carbon [Fd-3m, No. 227], Ge–B complex (Ge_C–B_C), charge 0, spin 1/2, about C3v symmetry, nucleus: C with 4 C at 1.53 to 1.54 Å, 3.69 Å from the atom with the most spin, mean of 3 alike
functional: DFT-HSE06
principal ¹³C hyperfine value (smallest in size): 6.48 MHz
principal ¹³C hyperfine value (middle in size): 6.60 MHz
principal ¹³C hyperfine value (largest in size): 12.1 MHz
core-polarization part of the isotropic ¹³C hyperfine coupling: -1.53 MHz

4H-silicon carbide [P6_3mc, No. 186], F–Cl complex (F_i–Cl_C), 4H polytype, charge -1, spin 1/2, on the hexagonal site of C, about C1 symmetry, nucleus: C with 4 Si at 1.88 to 1.90 Å, 4.4 Å from the atom with the most spin
functional: DFT-HSE06
principal ¹³C hyperfine value (smallest in size): 18.3 MHz
principal ¹³C hyperfine value (middle in size): 18.4 MHz
principal ¹³C hyperfine value (largest in size): 23.5 MHz
core-polarization part of the isotropic ¹³C hyperfine coupling: -1.39 MHz